Calculated properties

KPrPdO₃ (C2/m) was studied in r2SCAN + spin-orbit coupling (remark: The undoped crystal's own electrons and holes change the coefficient by 10 μV/K or more up to 10¹⁸ per cm³ at 600 K and up to 10²⁰ at 900 K, and the second set's often at heavier doping and lower temperature too. Those values, of which some even have their sign reversed, hang on the gap, and on giving electrons and holes the same relaxation time. r2SCAN usually makes a gap too narrow. In the DFT code and without spin-orbit coupling, HSE06 gives these bands a gap of 2.33 eV), where its S (undoped, highest-σ direction, 600 K) equals -544 uV/K, its S (undoped, highest-σ direction, 900 K) equals -387 uV/K, its Seebeck coefficient α without doping (second most conductive axis, T = 600 K) equals -620 uV/K, its Seebeck coefficient α without doping (second most conductive axis, T = 900 K) equals -423 uV/K, its intrinsic Seebeck coefficient along the least conductive principal axis at 600 K equals 161 uV/K and its intrinsic Seebeck coefficient along the least conductive principal axis at 900 K equals 74 uV/K.
SrPdPt₂O₆ (Cmmm) was studied in r2SCAN + spin-orbit coupling (remark: The undoped crystal's own electrons and holes change the coefficient by 10 μV/K or more up to 10¹⁸ per cm³ at 300 K, up to 10²⁰ at 600 K and up to 10²⁰ at 900 K, and the second set's often at heavier doping and lower temperature too. Those values hang on the gap, and on giving electrons and holes the same relaxation time. r2SCAN usually makes a gap too narrow. HSE06 gives these bands a gap of 1.67 eV), where its intrinsic Seebeck coefficient along the a axis at room temperature equals 177 uV/K, its intrinsic Seebeck coefficient along the a axis at 600 K equals 132 uV/K, its intrinsic Seebeck coefficient along the a axis at 900 K equals 144 uV/K, its Sb (undoped, 300 K) equals -395 uV/K, its Sb (undoped, 600 K) equals -259 uV/K and its Sb (undoped, 900 K) equals -224 uV/K.
β-PrZnPO was studied in r2SCAN + spin-orbit coupling, where its intrinsic Seebeck coefficient along the a axis at 900 K equals 88 uV/K and its undoped c-axis Seebeck coefficient at 900 K equals -753 uV/K.
Within r2SCAN + spin-orbit coupling, CsLaZnTe₃ (Cmcm) is found to have a Seebeck coefficient S of the undoped material at 900 K of -296 uV/K.